First-principles data

* ordered RbAuSe0.5Te0.5 [Amm2, no. 38], (010) facet, 10.5 Å slab: HSEsol (remark: doubtful: the cells may differ in a second way, such as a distortion that only some of them made, so their differences needn't come from the stated change) VBM depth below vacuum 4.73 eV
* AgScTe2 [R3m, no. 160], (11-20) facet, 8.4 Å slab: DFT (PBEsol) VBM depth below vacuum 5.31 eV
* BrIPb [Pnma, no. 62], (100) facet, 8.7 Å slab: r²SCAN+rVV10 VBM depth below vacuum 6.10 eV
* Hg4PbSe5 [Imm2, no. 44], (100) facet, 6.6 Å slab: DFT-LDA VBM depth below vacuum 5.15 eV
* BaCu2P4 [Fddd, no. 70], (010) facet, 5.0 Å slab: HSE12s VBM depth below vacuum 3.87 eV
* Bi3S4Sb3Te5 [P1, no. 1], nanosheet, 1-layer: r²SCAN+D3(BJ) (remark: doubtful) VBM depth below vacuum 5.33 eV
* CaAl2Te4 [I422], (100) surface, 8.0 Å film: sX-LDA VBM depth below vacuum 6.20 eV
* STe2Zn3 [Imm2, no. 44], (100) facet, 12.4 Å slab: BEEF-vdW VBM depth below vacuum 5.68 eV
* Cu2V2O7 [Fdd2], (010) surface, 15.2 Å film: HISS (remark: not the ground state) VBM depth below vacuum 8.45 eV
* ordered MoS0.5SeTe0.5, O-on-S substitution (O_S) in a sheet, 1-in-6 replacement: DFT (PBEsol) (remark: doubtful) VBM depth below vacuum 5.33 eV
* Cs2IrFCl5 [I4mm], (100) surface, 3.6 Å film: HSE03 (remark: doubtful: this k-mesh is coarse for a metal) VBM depth below vacuum 6.60 eV
* N3WY [Cmcm, no. 63], (001) facet, 6.0 Å slab: hybrid DFT (HSE06) VBM depth below vacuum 6.90 eV
* GaAl3P2Sb2 [Cm], (010) surface, 6.2 Å film: TM VBM depth below vacuum 5.30 eV
* Sb2SeTe2 [P21/m, no. 11], nanosheet, 1-layer: TASK VBM depth below vacuum 5.18 eV
* Sb2S3 [P21/c], sheet, 4 layers: DFT-LDA VBM depth below vacuum 5.74 eV
* BiTe4Tl5 [C2/m, no. 12], (100) facet, 9.6 Å slab: HISS VBM depth below vacuum 4.10 eV
* Bi2CaF8, (100)-oriented slab, around 8 Å in thickness, indices relative to the ordered structure's axes, outermost F exchanged for H: DFT-LDA VBM depth below vacuum 5.83 eV
* MgMn2O8 [P-3m1, no. 164], nanosheet, 3 monolayers: HSEsol VBM depth below vacuum 9.44 eV
* ordered Cd0.8Zn0.2S, (010)-oriented slab, approximately 10 Å thick, {110} in cubic notation, with oxygen replacing the outermost sulfur: DFT (PBEsol) VBM depth below vacuum 5.46 eV
* PtSSe [Pm], sheet, 1 layer: rev-vdW-DF2 VBM depth below vacuum 5.93 eV
* Al2GaPSb2 [Imm2, no. 44], (100) facet, 8.4 Å slab: hybrid DFT (HSE06) VBM depth below vacuum 5.50 eV
* CrI6LiRb2 [P-3m1, no. 164], (10-10) facet, 13.6 Å slab: DFT (r2SCAN) VBM depth below vacuum 5.51 eV
* MgHfAs2 [R3m], (11-20) surface, 3.8 Å film: r²SCAN+SOC VBM depth below vacuum 5.24 eV
* BaAl2Te4 [P4/nbm], (100) surface, 8.4 Å film: HISS VBM depth below vacuum 6.38 eV